DFT results

HSEsol predicts that a sheet of Pb2SSe (+1.6% biaxial strain in its plane) (remark: doubtful) has an ionization energy of 4.88 eV. HSE06@PBE gives a 2D slab of AgAs₂BiSe₆ (remark: doubtful) an ionization energy of 6.23 eV. r2SCAN meta-GGA predicts that a 2D slab of SnMoS₄ (+1.6% in-plane biaxial strain) has an ionization energy of 6.14 eV. HSE06 hybrid DFT predicts that a 2D slab of WS₂ (-0.5% in-plane biaxial strain) has an ionization energy of 6.23 eV.